amorphous form of InGaZnO₄, Ga atom (with a share of the trapped electrons; neighbours O at 1.85, 1.88 and 1.89 Å; nearest metal Zn at 2.48 Å; 1.71 Å from the defect) at an O vacancy (charge 0; the missing O was bonded to 1 Ga and 2 Zn; nearest metals Zn at 1.6 Å, Ga at 1.7 Å, Zn at 1.8 Å, Zn at 2.7 Å and Zn at 3.3 Å) / r²SCAN (remark: not checked against measurements; a learned potential made the glass; with the core hole its sign may differ) / initial-state contribution to the Ga 1s binding energy shift from the average over Ga atoms in the defect-free film 0.12 eV / ΔEB(Ga 1s, initial state) with respect to the same site in the defect-free cell 0.26 eV